Calculated properties

crystal, symmetry, case, functional, remark, surface energy [J/m2]
CsCl-type LaMg, -, (110) surface plane, r2SCAN+rVV10, -, 0.95
RhSbS, P213, (100) surface, r2SCAN+rVV10, -, 1.30
Ti3GeO8, "C222, orthorhombic", (111) surface plane, r2SCAN, -, 0.83
Hg3BeTe4, "I-42m, tetragonal", (101) surface plane, r2SCAN+rVV10, -, 0.38
Ba2(O2)F2, "C2/m, monoclinic", (111) surface plane, r2SCAN, -, 0.40
MgPd2Sn2, "Pmmn, orthorhombic", (102) surface plane, r2SCAN, -, 0.91
Sr3CaRu2O9, "P21/c, monoclinic", (010) surface plane, r2SCAN, -, 1.27
As2Se2S, "Pnma, orthorhombic", (100) surface plane, r2SCAN+rVV10, -, 0.22
SrPd3Zn2, "P6/mmm, hexagonal", (11-20) surface plane, r2SCAN, -, 1.25
Tm2AlSi2, "Immm, orthorhombic", (121) surface plane, r2SCAN, -, 1.27
dhcp La, "P63/mmc, hexagonal", (10-13) surface plane, r2SCAN+rVV10, perhaps lowered by a distortion, 0.93
BiAsS3, "Pna21, orthorhombic", (201) surface plane, r2SCAN, -, 0.30
Ba3FeNb2O9, "P-3m1, trigonal", (01-12) surface plane, r2SCAN, -, 0.90
Ca2LaRuO6, "Pc, monoclinic", (001) surface plane, r2SCAN, may be polar, 1.26
AgCd2AlO4, "I-42m, tetragonal", (101) surface plane, r2SCAN, may be polar, 1.18
Sr23Hf4OsO32, "Cmmm, orthorhombic", (100) surface plane, r2SCAN, -, 1.45
tetragonal SrWO4, -, (001) surface plane, r2SCAN+rVV10, -, 0.69
HfZr3C2, "R-3m, rhombohedral", (10-11) surface plane, r2SCAN, -, 2.31
YNi5Zn7, Imm2, "(010) surface, no spin", r2SCAN, -, 1.52
SrYIn, "P63/mmc, hexagonal", (11-24) surface plane, r2SCAN, -, 0.73
Na2O2, "P-62m, hexagonal", (21-32) surface plane, r2SCAN, may be polar, 0.79
NbRu2Be, "Fm-3m, cubic", (331) surface plane, r2SCAN, -, 2.77
Ag2GeTe2Se, "Imm2, orthorhombic", (100) surface plane, r2SCAN+rVV10, -, 0.30
Ti2ReIn, Fm-3m, (331) surface, r2SCAN, -, 1.95
InNbO4, C2/m, (40-1) surface, r2SCAN, -, 0.81
Sr2SnO4, "Pbam, orthorhombic", (011) surface plane, r2SCAN, -, 0.97
TiTeS, "P3m1, trigonal", (0001) surface plane, r2SCAN+rVV10, -, 0.18
Zr2TaB6, "P6/mmm, hexagonal", (21-31) surface plane, r2SCAN, -, 2.80
La3Cu4Ge4, "Immm, orthorhombic", (121) surface plane, r2SCAN, -, 1.05
Mg2Rh3In, "Cmmm, orthorhombic", (151) surface plane, r2SCAN, -, 1.84
kappa-Zr9Mo4B, -, (10-11) surface plane, r2SCAN, -, 2.15
BaAu2In2, "Pnma, orthorhombic", (111) surface plane, r2SCAN, -, 0.71